orthorhombic Ir5Mn(010) surface (Cmmm), 5.7 Å film by PBEsol -> mean NN distance 2.601 angstrom, slab thickness d between the centres of the outermost atoms 3.559 angstrom, shortest interatomic contact 2.601 angstrom
tetragonal MgPd2Y(110) surface (P4/mmm), 4.8 Å film by HSE06 (remark: doubtful: it includes the strain energy of another functional's geometry) -> E_surf 0.98 J/m²
rhombohedral SrZn3 (R-3m) by PBEsol -> θD from the mean sound velocity 252.3 K
Hf3Cu4Si2 (P-62m), neutral Si vacancy, 27-atom cell, from the pure elements by PET-MAD-S 1.6 (machine-learned potential) -> E_f 2.89 eV
NiAg7 (Fm-3m), Mg substituting for Ag (next to 12 Ag), 1 in 28 by PBEsol -> DOS near EF (about ±0.4 eV) 0.368 states/eV per atom
hexagonal NTi3Zn (P63/mmc), As_N, 1 in 6 by TASK -> DOS near EF (about ±0.4 eV) 0.458 states/eV per atom
HfMnIr2 (Fm-3m), (110) surface, 8.9 Å film by r2SCAN -> E_surf 2.24 J/m²
orthorhombic Nb3Ru3V2 (Amm2) by PET-OMat-S (machine-learned potential) -> atomic volume 15.4 Å^3/atom